DFT results

When a substitutional Ga atom complexed with a substitutional B atom in Si (charge-state-specific ground-state geometry) is calculated with HSEsol (remark: the spin is unsure), the (1-/0) level relative to the valence band maximum is 0.15 eV, the pressure derivative of the (0/-1) level position above the valence-band maximum is -33 meV/GPa and the d(E$_C$ − E$_T$)/dp, 0/-1 level is 16 meV/GPa. We ran HSE06 on F at the As position in GaAs (charge-state-specific ground-state geometry) and found that its (0/2+) level relative to the valence band maximum is 0.57 eV, its pressure derivative of the (+2/0) level position above the valence-band maximum is -69 meV/GPa and its d(E$_C$ − E$_T$)/dp, +2/0 level is 187 meV/GPa. We ran HISS on a N-on-Ga antisite defect in GaN (total magnetization (μB): 0 for q = 0, 1 for q = -1, metastable minimum for q = 0) (remark: this method missed its lab check) and found that its (1-/0) level relative to the valence band maximum is 2.46 eV and its (1-/0) level's depth below the conduction band minimum is 1.60 eV. When a Si-site vacancy complexed with B at the Ge position in zinc-blende Si$_{0.5}$Ge$_{0.5}$ (chemically ordered alloy, total spin moment of 2 μ_B in the -1 charge state and 1 μ_B in the -2 charge state) is calculated with r²SCAN (remark: the spin is unsure; the pair isn't bound at some charges; this method missed its lab check), the (2-/1-) level relative to the valence band maximum is 0.65 eV and the (2-/1-) level's depth below the conduction band minimum is 0.12 eV. We ran r²SCAN+rVV10 on Mo on Te's site beside a vacancy of Te in the same plane in free-standing monolayer 2H-MoTe2 (remark: the same atoms are lower as another defect; such values missed their lab check) and found that its (0/1+) level relative to the valence band maximum is 0.09 eV, its (0/1+) level's depth below the conduction band minimum is 1.08 eV, its ε(+1/0) vs. vacuum is -4.99 eV, its (1-/0) level relative to the valence band maximum is 0.73 eV, its (1-/0) level's depth below the conduction band minimum is 0.44 eV and its ε(0/-1) vs. vacuum is -4.34 eV. We ran DD-RSH-CAM on W at the Zr position in t-ZrO$_2$ (remark: spin-orbit coupling matters here, and is left out; less sure for a partly filled d or f shell) and found that its (1+/2+) level relative to the valence band maximum is 3.96 eV, its (1+/2+) level's depth below the conduction band minimum is 2.70 eV, its (0/1+) level relative to the valence band maximum is 4.43 eV, its (0/1+) level's depth below the conduction band minimum is 2.23 eV, its (4-/0) level relative to the valence band maximum is 5.71 eV and its (4-/0) level's depth below the conduction band minimum is 0.95 eV. We ran HSE06 on interstitial Pd in α-Si$_3$N$_4$ (remark: a lower state may be missing; less sure for a partly filled d or f shell; a charge may not be stable; the host's gap may be too narrow; this method missed its lab check) and found that its (1+/2+) level relative to the valence band maximum is 0.27 eV and its (1+/2+) level's depth below the conduction band minimum is 5.86 eV. We ran HSE06 on Se at the O position in monoclinic HfO$_2$ (P2$_1$/c) (3-fold Hf-coordinated O site, mean distance 2.08 Å, total magnetic moment 0 μB for q = +6 and 1 μB for q = +5, metastable configuration for q = +5) (remark: it has rearranged away from the named sites; one charge is never the lowest (negative U); an unsure charge correction) and found that its (5+/6+) level relative to the valence band maximum is 1.83 eV and its (5+/6+) level's depth below the conduction band minimum is 3.89 eV.